First-principles data

Compound; Symmetry; Functional; Bulk modulus K [GPa]
Zn2Fe; Cmcm; DFT-PBEsol; 128